{"compound": "bare C54-TiSi2(001)", "system": "surface Ti atom (bonded to 8 Si, and to O of the adsorbate; level with the adsorbate-free surface's top heavy atom; one of 2 alike) beside intact adsorbed hexafluoroacetylacetone (enol), coverage 0.64 per nm²", "method": "RPBE ΔSCF on r2SCAN+rVV10 geometries", "remark": "its lab check passed, but had no case like this; the thin slab distorts; the surface is metastable, as it has a lower form", "Ti 2p3/2 BE shift from the substrate signal [eV]": 0.58}
{"compound": "bare TiN(100) surface", "system": "surface Ti atom (bonded to 5 N, and to N of the adsorbate; 0.1 Å below the adsorbate-free surface's top heavy atom) beside intact adsorbed 1,2,4-triazole, coverage = 0.86/nm2", "method": "PBEsol ΔSCF on r2SCAN+rVV10 geometries", "remark": "its lab check passed, but had no case like this", "Ti 2p3/2 BE shift from the substrate signal [eV]": 0.08}